First-principles data

1. normal Si–Si bond plus one extra H atom near the interface of SiO2 with strain-relaxed Si0.5Ge0.5(001), depth in Si0.5Ge0.5 = 0.7 Å, relative to interface 2: r²SCAN (remark: one site in one model; a metastable level in HSE06; the passivant doesn't stay bonded at the defect; the same calculation in HSE06 missed its lab check) defect transition level (0/-1) above EV of Si0.5Ge0.5 0.32 eV